Calculated properties

[LAK on r2SCAN geometries] amorphous mixed oxide of indium, gallium and zinc in the atomic proportions 1:4:1, O atom (bonded to 2 Ga and 1 Zn at 1.81 to 2.01 Å), pristine structure from quench run 3 (remark: such values missed their lab check; a learned potential made the glass): NQCC C_Q for ¹⁷O = 4.63 MHz
[HSE06 on r2SCAN geometries] amorphous mixed oxide of indium, gallium and zinc in the atomic proportions 3:2:1, O atom (bonded to 2 Ga and 1 Zn; 2.70 Å from the defect) at interstitial H (charge -1; as H on metal; nearest metals Ga at 1.7 Å, Ga at 1.9 Å, Ga at 2.8 Å, Ga at 2.9 Å and In at 3.3 Å) (remark: such values missed their lab check; a learned potential made the glass; usually not the lowest form at this charge): NQCC C_Q for ¹⁷O = 5.79 MHz